Calculated properties

With LAK on r²SCAN geometries, we obtain for an O atom (bonded to 3 In and 1 Ga; 2.79 Å from the defect) at an O vacancy holding one H (charge +1; as H on metal; the missing O was bonded to 1 In, 1 Ga and 1 Zn; nearest metals Ga at 1.7 Å, In at 2.0 Å, Zn at 3.2 Å, Ga at 3.2 Å and In at 3.7 Å) in amorphous oxide with a metal composition of In:Ga:Zn = 3:2:1 (remark: such values missed their lab check; a learned potential made the glass; includes a lasting rearrangement of the glass) a quadrupole coupling C_Q of ¹⁷O of 2.41 MHz.

Calculations on the band of the bend of OH bonded to Hf (the higher in wavenumber of 2 such; one mode per cell) at the reacting site after the step Hf-O-H* + SiMe3(NMe2) → Hf-O-SiMe3* + HNMe2 (earlier: HfCl4 binds at O-H and loses Cl as HCl, then H2O replaces the grafted group's Cl with OH, releasing HCl (three times)) on α-cristobalite SiO2(101) with a single-silanol density of 4.9 nm⁻² (1.6 nm² cell) with r²SCAN+rVV10 (remark: such values missed their lab check in r2SCAN+rVV10; the product may have lower forms; less sure, as it couples to atoms that were held) yield a harmonic wavenumber of 722 cm-1.

Calculations on an O atom (neighbours Ga at 1.82 Å (which has 4 O), Ga at 1.93 Å (5 O), Zn at 2.01 Å (4 O); 1.91 Å from the defect) at an O vacancy (charge +2; the missing O was bonded to 2 Ga and 1 Zn; nearest metals Zn at 2.1 Å, Ga at 2.1 Å, Ga at 2.5 Å, Ga at 3.1 Å and Ga at 3.7 Å) in a-GaZnO (Ga:Zn = 1:1) with LAK on r²SCAN geometries (remark: such values missed their lab check; a learned potential made the glass; includes a lasting rearrangement of the glass) yield a quadrupole coupling C_Q of ¹⁷O of 5.16 MHz and a field-gradient asymmetry η of 0.86.

With LAK, we obtain for Hf on Mo's site in a stack of amorphous Al2O3 between Mo(110) electrodes with 6.2 more O per nm² (in the electrode's outer plane at interface 1, at a site bonded to 6 Mo + 3 O, 8.9×10¹³ per cm²) (remark: one site in one model) a Bader charge of the Hf atom of 1.93 e.

With r2SCAN, we obtain for a Zn atom (bonded to 5 O; 2.47 Å from the defect) at interstitial H (charge +1; as a hydroxyl; nearest metals Zn at 2.4 Å, Zn at 2.4 Å, Zn at 2.5 Å, In at 2.8 Å and Ga at 2.8 Å) in amorphous oxide with a metal composition of In:Ga:Zn = 1:3:6 (remark: not checked against measurements; a learned potential made the glass; includes a lasting rearrangement of the glass; without the cell's charged background, about 0.2 eV higher per unit of positive charge; with the core hole its sign may differ) an initial-state Zn 1s binding-energy shift (relative to its element's mean in the defect-free film) of 0.21 eV and an initial-state Zn 1s binding-energy shift (relative to the same atom without the defect) of 0.31 eV.

With r²SCAN+rVV10, we obtain for the reaction Al(CH3)3(g) → Al(CH3)2* + CH3* (dissociative adsorption; Al(CH3)2 goes to the N atom and CH3 to the Ga atom) at two top atoms that face each other across a trough (bare Ga and bare N) on unpassivated clean GaN(10-10) surface (1.32 nm² cell) a Bader charge of the reacting Ga atom at the transition state of 1.59 e, a Bader charge of the reacting N atom at the transition state of -1.80 e, a Bader charge of the reacting Al atom at the transition state of 2.40 e and a Bader charge of the reacting C atom at the transition state of -0.73 e.

With LAK on r²SCAN geometries, we obtain for an O atom (bonded to 2 Ga and 1 Zn; 2.62 Å from the defect) at an O vacancy (charge 0; the missing O was bonded to 1 In and 2 Ga; nearest metals In at 1.6 Å, Ga at 1.8 Å, Ga at 2.1 Å, In at 2.9 Å and In at 3.6 Å) in amorphous oxide with a metal composition of In:Ga:Zn = 2:3:1 (remark: such values missed their lab check; a learned potential made the glass) a quadrupole coupling C_Q of ¹⁷O of -3.76 MHz.

With r2SCAN, we obtain for a Ga atom (bonded to 4 O; 3.15 Å from the defect) at interstitial H (charge -1; as H on metal; nearest metals Ga at 1.8 Å, In at 2.0 Å, In at 2.7 Å, Ga at 3.2 Å and In at 3.4 Å) in a-InGaO (In:Ga = 1:2) (remark: such values missed their lab check; a learned potential made the glass; usually not the lowest form at this charge) a quadrupole coupling C_Q of ⁷¹Ga of 24.8 MHz and a field-gradient asymmetry η of 0.54.

With r2SCAN, we obtain for Cu_Mo substitutional defect at the coincidence-site interface of tetragonal-phase MoSi2(110) and N-terminated TiN(111) (substituting on the most open Mo site, one solute atom per 0.71 nm², matched at 4:9 surface cells, rotated by 0.1°, TiN strained by 0.9% and 0.6%) (remark: not checked against measurements; an idealized interface, with no sites tried inside the TiN) a segregation energy from a substitutional site in bulk MoSi2 (negative if bound) of -0.84 eV.

With HSE06 on r²SCAN geometries, we obtain for an In atom (bonded to 4 O and 1 H; to 4 O without the defect; 1.81 Å from the defect) at an O vacancy with one H 3.5 Å away (charge -1; as H on metal; the missing O was bonded to 3 In and 1 Ga; the metals nearest to the vacant site are In at 1.6 Å, In at 1.8 Å, In at 2.2 Å, Zn at 3.5 Å and Ga at 3.6 Å) in amorphous InGaZnO4 (remark: such values missed their lab check, which had only other elements; a learned potential made the glass; metals trap two of the electrons, and in HSE06 such forms are almost never as stable as charge +1) a quadrupole coupling C_Q of ¹¹⁵In of -198 MHz.

Calculations on Hg at the Ti position in tetragonal strontium titanium trioxide (net spin 1 μB at charge -1 and 0 μB at charge -2) with DD-r²SCAN (remark: one charge is never the lowest (negative U); depends on the cell's size; may include a distortion of the host itself; such values missed their lab check) yield a vertical emission energy if radiative (electron capture at charge -1) of 1.43 eV, a vertical photoionization energy (electron release from charge -2) of 3.49 eV, a vertical emission energy if radiative (hole capture at charge -2) of 0.26 eV and a vertical photoionization energy (hole release from charge -1) of 2.32 eV.

With HSE06, we obtain for O vacancy with added N near the amorphous HfO2/amorphous In2O3 interface (2.4 Å into the amorphous In2O3 from interface 1) (remark: one site in one model; shallow levels aren't counted; includes a wider rearrangement of the stack; a more oxidized form may be more stable) a stable charge with the Fermi level at the VBM of amorphous In2O3 of 5 e.

Calculations on the aqueous equilibrium [Ba(C2H7O7P2)(H2O)6]⁺ + H2O ⇌ [Ba(C2H6O7P2)(H2O)7] + H⁺ (ligand, in any protonation state: 1-hydroxyethane-1,1-diphosphonate) with PBE0-D3(BJ)/SMD//B3LYP-D4 with no outer waters and a literature proton hydration energy (remark: the same calculation in ωB97M-V/SMD missed its lab check; the method's mean absolute error on like measurements is 4.1 log units) yield a pKa at 25 °C of 4.3.

With rev-vdW-DF2, we obtain for atomic H adlayer on Al-terminated Ni2Al3(10-11) (1.21 nm² cell) (remark: the surface itself rearranges; at best metastable in rev-vdW-DF2) a work function (24.0 per nm²) of 4.93 eV and a mean Bader charge per adsorbate (24.0 per nm²) of -0.73 e.

With RPBE on r²SCAN geometries, we obtain for Nb solute in rhodium aluminide [Pm-3m, cubic] (rich limits set by the pure elements or spontaneous vacancies, ignoring other compounds) (remark: the same calculation in r2SCAN missed its lab check; this route is in doubt) an equilibrium activation energy of diffusion by Rh vacancies, from its most stable site (Rh-rich) of 7.13 eV and an equilibrium activation energy of diffusion by Rh vacancies, from its most stable site (Al-rich) of 3.14 eV.

Calculations on an As atom (bonded to 3 H, and to Ti of the surface) of intact adsorbed AsH3 on clean anatase TiO2(101) (coverage 0.86 per nm²) with r²SCAN on r²SCAN+rVV10 geometries yield a Bader charge of As (ground state) of 0.70 e, a Bader charge of As (with the core hole, counting its charge) of 0.56 e and an adsorbate's gain of Bader electrons with the core hole (which overstates the charge transfer) of 0.15.

Calculations on Sr on Hf's site in HfO2 [Pca21] (charge -1, spin 1/2, about C1 symmetry, nucleus: Hf with 7 O at 2.02 to 2.27 Å, 4.0 Å from the atom with the most spin) with PBEsol on HSE06 geometries (remark: this charge is never the stable one; the electron may be partly the host's own; the isotropic part lacks core polarization) yield an isotropic ¹⁷⁷Hf hyperfine coupling a of 11.2 MHz and an axial ¹⁷⁷Hf hyperfine coupling b (A∥ = a + 2b) of 5.45 MHz.

With ωB97X-D3(BJ), we obtain for the transition state of the gas-phase protolysis CrO2Cl2 + (CH3)3CNH2 → CrO2((CH3)3CNH)Cl + HCl (singlet path) a H-Cl distance (forming bond) of 1.63 Å and a H-Cl Mayer bond order (forming bond) of 0.53.

Calculations on randomly placed Cu atoms on Al sites in Al [Fm-3m] (5.8 per 100 lattice sites) with PBEsol yield a typical distance from Cu to the nearest Cu of 3.64 Å, a typical distance from Cu to the nearest Al of 2.73 Å and a typical distance from Al to the nearest Al of 2.78 Å.

Calculations on the reaction COH* → OH* + C* on Si-terminated HfSi(210) (axes b < c < a) with RPBE//rev-vdW-DF2 yield an activation barrier from the adsorbed reactant of 0.63 eV.

With HSE06, we obtain for substitutional S next to interstitial C in cubic diamond (carbon) (charge +1, spin 1/2, about C1 symmetry, nucleus: S with 5 C at 1.65 to 1.78 Å, part of the defect, 2.79 Å from the atom with the most spin) (remark: the isotropic part lacks core polarization) an isotropic ³³S hyperfine coupling a of -1.58 MHz and an axial ³³S hyperfine coupling b (A∥ = a + 2b) of 0.79 MHz.

Calculations on Be-doped 4H-SiC (P6₃mc, 1.3×10²¹ cm⁻³, 2.78% of Si sites substituted) (periodic array of neutral dopants, site beside 4 C (hexagonal), at the undoped r2SCAN lattice, site symmetry 3m, no spin-orbit coupling) with TASK on r²SCAN geometries (remark: not checked against measurements; another form is close in energy, and other methods may prefer it) yield a shift on doping of the lowest level into which the conduction band edge splits (minority spin) of 0.111 eV, a spectral weight of the lowest level into which the conduction band edge splits (minority spin) of 89 %, a shift on doping of the second-lowest level into which the conduction band edge splits (minority spin) of 0.403 eV and a spectral weight of the second-lowest level into which the conduction band edge splits (minority spin) of 10 %.

With HSE06 on r²SCAN geometries, we obtain for an O atom (bonded to 4 In; 3.93 Å from the defect) at interstitial H (charge +1; as a hydroxyl; nearest metals In at 2.5 Å, In at 2.6 Å, In at 2.7 Å, In at 2.8 Å and In at 2.9 Å) in amorphous form of In2O3 (remark: such values missed their lab check; a learned potential made the glass) a quadrupole coupling C_Q of ¹⁷O of -3.03 MHz.

Calculations on OH⁻-mediated Si–Si scission of SiF3-Si(SiH3)2GeH3 (a cluster representing SiGe) in aqueous medium (3 further explicit waters, etchant at 1 mol/L, associative path) with ωB97M-V/C-PCM//B3LYP-D4 (remark: this method missed its lab check) yield a Gibbs energy of the product complex relative to the separated reactants (25 °C) of -165.4 kJ/mol.

With PBEsol on HSE06 geometries, we obtain for Fe at the Ga position next to Li at the Ga position in β-gallium sesquioxide [C2/m, monoclinic] (charge -2, spin 5/2, on the Ga site with 6 O at a mean 2.00 Å and the Ga site with 6 O at a mean 2.00 Å, about C1 symmetry) a net spin on all the Fe atoms of 4.02 electrons, a net spin on all the Ga atoms of 0.07 electrons, a net spin on all the Li atoms of 0.00 electrons and a net spin on all the O atoms of 0.91 electrons.

Calculations on cleavage of the Ge-Ge linkage in the Ge cluster model GeH(GeH3)2-GeH3 by aqueous HF together with H3O⁺ (3 further explicit waters, etchant at 1 mol/L, its parts already together, an alternative to the lowest path found, direct path with no adduct) with ωB97M-V/SMD//B3LYP-D4 (remark: this method missed its lab check; a structure keeps a stray imaginary mode; ωB97M-V's barriers for Ge and SiGe are far above those from measured etch rates) yield a Gibbs energy barrier at 25 °C (largest rise from the reactants or any minimum reached first) of 185.6 kJ/mol.

With r²SCAN+rVV10, we obtain for the etch step (*Si)3SiI + HI(g) → (*Si)2SiI2 + *SiH (HI breaking the Si-Si back bond) on slab of Si(111) whose top-layer atoms are each capped with one H (1.15 nm² cell) a change in the cell's outward dipole (with the products adsorbed, from the surface before the step) of -0.07 e Å.

With LAK on r²SCAN geometries, we obtain for an O atom (bonded to 3 Ga; 3.32 Å from the defect) at an O vacancy holding one H (charge +1; as H on metal; the missing O was bonded to 2 Ga and 2 Zn; nearest metals Ga at 2.2 Å, Zn at 2.4 Å, Ga at 2.4 Å, Zn at 2.6 Å and Ga at 3.5 Å) in a-GaZnO (Ga:Zn = 2:1) (remark: such values missed their lab check; a learned potential made the glass) a quadrupole coupling C_Q of ¹⁷O of 5.26 MHz.

With r2SCAN, we obtain for an isolated 3.92 nm thick (0001) slab of tantalum heminitride [P-3m1, trigonal] (24 atomic layers, both faces Ta-terminated and cut 1.26 Å above the next N layer) a relaxed interlayer spacing (layers 1 and 2 from the top) of 1.235 Å, a relaxed interlayer spacing (layers 2 and 3 from the top) of 1.232 Å and a relaxed interlayer spacing (layers 3 and 4 from the top) of 2.368 Å.

With RPBE//rev-vdW-DF2, we obtain for the dissociation of adsorbed CHNH into adsorbed CNH and H on the Si/Ti-terminated Ti5Si3(0001) surface (remark: not checked against measurements; the program warned about an electronic state; an adsorbed atom has sunk below the surface) a reaction energy (each species adsorbed separately) of -0.40 eV.

With RPBE on rescaled rev-vdW-DF2 geometries, we obtain for interstitial sulfur just below the aluminum-terminated (110) surface of Al3Ta (1.4 S atoms/nm², most stable site 2.15 to 5 Å deep) (remark: the same calculation in rev-vdW-DF2 missed its lab check on pure metals; metastable, as a structure with a displaced host atom lies over 1 eV lower) an absorption energy (S taken from gaseous H2S minus H2, negative if exothermic) of 3.95 eV and an energy relative to S on the surface of 5.48 eV.

With r²SCAN ΔSCF, we obtain for an In atom (with a share of the trapped electrons; neighbours O at 2.12, 2.13, 2.27 and 2.38 Å; nearest metal Ga at 2.76 Å; 1.62 Å from the defect) at an O vacancy (charge 0; the missing O was bonded to 2 In and 1 Ga; nearest metals In at 1.6 Å, Ga at 1.7 Å, In at 2.2 Å, In at 3.1 Å and Zn at 3.5 Å) in amorphous oxide with a metal composition of In:Ga:Zn = 3:1:1 (remark: not checked against measurements; a learned potential made the glass) a core-level In 3d binding-energy shift (relative to its element's mean in the defect-free film) of -0.17 eV.